Task: estimate the GGA-PBEsol result for In2Al2GaN5 (indium aluminum gallium nitride) (C2, #5).
Answer: atomic volume 12.4 A^3/atom

Task: estimate the r²SCAN result for Ca2OF2 (Cmmm) (at 1.5 GPa).
Answer: a-axis length 3.562 Å, lattice constant b 13.05 Å, lattice constant c 3.010 Å, density ρ 3.184 g/cm3, mean nearest-neighbour distance 2.295 Å and minimum first-shell coordination distance d_min of Ca 2.200 Å